According to revPBE, Zr2TiSiO8 (space group I-4m2) (remark: doubtful: it includes the strain energy of another functional's geometry) has a formation enthalpy of -2.96 eV per atom.
According to SevenNet-l3i5 (machine-learned potential), hexagonal AlBN2 (space group P-6m2) (remark: doubtful: it includes the strain energy of another functional's geometry) has a formation enthalpy of -0.43 eV per atom.